DFT results

formula  system  method  remark  isotropic Ti-47 hyperfine coupling of the atom with the most spin (charge state 0) [MHz]
Ti-on-In substitutional defect near the amorphous HfO2/amorphous In3GaZn2O8 heterointerface  0.9 Å into the amorphous In3GaZn2O8 from interface 2, at a site bonded to 6 O  HSE06  one site in one model; this method missed its lab check  20.6